Computed values

## tetragonal Ca6SnSiO2 in #123, under biaxial strain of +1.2% in the (110) plane
HSE06 results
computed band-gap energy: 0.4 eV

## hexagonal La3MnAlS7 in #173, ferromagnetic (0001) sheets with alternating magnetization
vdW-DF results
total magnetic moment per atom: 0.0 μB per atom